{"formula": "α-cristobalite SiO2(101) with 4.9 single silanols per nm²", "case": "etch step (*O)3Si(OH) + HF(g) + HF(g) → (*O)3SiF + HF(g) + H2O(g) (HF replacing OH, with a second HF as the proton's relay), 1.63 nm² cell", "xc": "ωB97M-V//r2SCAN+rVV10", "remark": "r2SCAN+rVV10 missed its lab check on barriers", "activation energy from the adsorbed state [eV]": 0.83, "ETS relative to the separated reactants [eV]": -0.17, "reverse barrier from the adsorbed products [eV]": 1.37, "largest cumulative energy rise from any state to a later one on the reaction and desorption pathway [eV]": 1.23}
{"formula": "hydrogen-passivated (2×1) reconstruction of the silicon (001) surface, outside the reaction site", "case": "reaction BH3(g) → BH2* + H* (dissociative adsorption) at the two atoms of one dimer (bare Si and bare Si), 2.36 nm² cell", "xc": "r2SCAN+rVV10", "remark": "this method missed its lab check on barriers; a higher saddle may lie on the way; the saddle covers only a later part of the step", "E_act, measured from the start of the reaction coordinate [eV]": 0.05, "TS energy vs. separated reactants [eV]": -2.25, "reverse activation energy [eV]": 0.05}